crystal  system  theory  remark  log10 θ_mol,eq (fractional, non-reactive) at 250 °C
methylated amorphous SiO2 (a model of SiOCH), with 2.8 Si-CH3 and 1.4 OH per nm²  FC6H4NH2 adsorbed, 1.45 nm² cell, gas at 10 Pa  transition-state theory on ωB97M-V//r2SCAN+rVV10  not checked against measurements; one patch of a glass that a learned potential made; the slab may have a lower form  -4.9